Formula & Symmetry & Case & Method & Result \\
\hline
Mn2FePt3 & Cmmm & - & LAK & total magnetic moment per atom 2.0 μ_B/atom \\
ReVS4 & - & two-dimensional crystal, in-plane strain: +2%, biaxial & AM05 & harmonic average of the effective mass of holes over crystal directions 2.148 m₀; strain-induced change in total energy 11.07 meV/atom; mean normal membrane stress (tension positive) 3.083 N/m \\